DFT results

According to RPBE//rev-vdW-DF2, the reaction Si2H6* → SiH3SiH2* + H* on Mo(110) precovered with 2.9 (CH3)3CN per nm² (1.75 nm² cell) (remark: an adsorbed state may be short-lived; the saddle is mainly another motion than the bond's breaking) has an E_a of the reverse step, with the products adsorbed apart as the reference of 2.55 eV.
According to RPBE//rev-vdW-DF2, the reaction HCOOH* → HCO* + OH* on Rh(111) precovered with 3.0 CH2CHCH2 per nm² (1.01 nm² cell) has an E_a of the reverse step, with the products adsorbed apart as the reference of 0.29 eV and a TS energy shift, covered minus clean surface, gas-referenced of 0.35 eV.
According to RPBE//rev-vdW-DF2, the decomposition of adsorbed SiF4 to adsorbed SiF3 and adsorbed F on silicon-terminated tetragonal MoSi2(112) with 14.5 preadsorbed fluorine atoms per square nanometer (slab area 1.24 × 10⁻¹⁴ cm² per cell) (remark: the surface itself rearranges; the layer rearranges into a higher form than its reference, and a lower one may exist; an adsorbed state may be short-lived; the layer has a lower arrangement that the search missed; counts from the reactant's rearranged layer; the top may be too high, as its layer is in a higher form than the reactant's; may include a further rebuilding of the surface; only an estimate, as no saddle converged) has an E_a of the reverse step, with the products adsorbed apart as the reference of 2.28 eV.
According to rev-vdW-DF2, the formation of 2 NH2* from N2H4* on Ir(111) at a precoverage of 7.8 NH nm⁻² (slab area 1.03 × 10⁻¹⁴ cm² per cell) (remark: this method missed its lab check on clean surfaces' barriers; the barrier may be too high, as the path starts above the reactants' lowest state; the layer rearranges into a higher form than its reference, and a lower one may exist) has an E_a of the reverse step, with the products adsorbed apart as the reference of 1.31 eV and a TS energy shift, covered minus clean surface, gas-referenced of 1.28 eV.
According to r2SCAN+rVV10//rev-vdW-DF2, SiH2Cl2* dissociation to SiHCl2* and H* on the Co/Si-terminated CoSi(100) surface at a preadsorbed Co coverage of 20.5 nm⁻² (slab area 1.17 × 10⁻¹⁴ cm² per cell) (remark: the same calculation in rev-vdW-DF2 missed its lab check on clean surfaces' barriers; the energy of spin polarization is rev-vdW-DF2's; an adsorbed state may be short-lived; the saddle is mainly another motion than the bond's breaking; the slab's lower magnetic state isn't used; further bonds break past the saddle) has an E_a of the reverse step, with the products adsorbed apart as the reference of 2.73 eV.
According to RPBE//rev-vdW-DF2, the reaction H2O* → OH* + H* on Ru(0001) precovered with 1.9 (EtCp) per nm² (1.59 nm² cell) has an E_a of the reverse step, with the products adsorbed apart as the reference of 1.18 eV.
At the r2SCAN+rVV10//rev-vdW-DF2 level, the reaction CO* → C* + O* on Si-terminated CoSi2(111) precovered with 16.1 Si per nm² (slab area 1.12 × 10⁻¹⁴ cm² per cell) (remark: the same calculation in rev-vdW-DF2 missed its lab check on clean surfaces' barriers; the surface itself rearranges) shows an E_a of the reverse step, with the products adsorbed apart as the reference of 1.69 eV.
According to optB88-vdW//rev-vdW-DF2, the reaction RuO4* → RuO3* + O* on Al-terminated RuAl(100) precovered with 16.7 O per nm² (1.07 nm² cell) (remark: the same calculation in rev-vdW-DF2 missed its lab check on clean surfaces' barriers; the surface itself rearranges; the layer rearranges into a lower form than its reference; an adsorbed state may be short-lived; the layer has a lower arrangement that the search missed; a reactant or product has no intact minimum) has an E_a of the reverse step, with the products adsorbed apart as the reference of 2.44 eV.
At the rev-vdW-DF2 level, the reaction (Cp)* → cyclo[CCHCHCHCH]* + H* on Al/Ni-terminated NiAl(110) precovered with 12.8 Al per nm² (slab area 0.94 × 10⁻¹⁴ cm² per cell) (remark: this method missed its lab check on clean surfaces' barriers) shows an E_a of the reverse step, with the products adsorbed apart as the reference of 1.12 eV and a TS energy shift, covered minus clean surface, gas-referenced of 0.37 eV.
According to RPBE//rev-vdW-DF2, the reaction SiH3I* → SiH3* + I* on Si-terminated C54-TiSi2(111) precovered with 15.4 Si per nm² (1.36 nm² cell) (remark: the surface itself rearranges; the layer rearranges into a lower form than its reference; the layer is metastable) has an E_a of the reverse step, with the products adsorbed apart as the reference of 1.84 eV.
At the optB88-vdW//rev-vdW-DF2 level, the reaction SiH4* → SiH3* + H* on Ni/Si-terminated NiSi(111) precovered with 1.3 (Cp) per nm² (slab area 1.54 × 10⁻¹⁴ cm² per cell) (remark: the same calculation in rev-vdW-DF2 missed its lab check on clean surfaces' barriers; the barrier may be too low, as DFT didn't follow the whole path) shows an E_a of the reverse step, with the products adsorbed apart as the reference of 1.51 eV and an apparent activation barrier, referenced to the gas-phase reactant of -0.07 eV.